Computed values

According to r2SCAN with spin–orbit coupling, C$_6$H$_5$N$_2$O$_6$Rb in P2$_1$/c has a valence spin splitting of 0.00 meV, a valence spin splitting coefficient α of 0.00 eV Å, a conduction spin splitting of 0.00 meV and a conduction spin splitting coefficient α of 0.00 eV Å.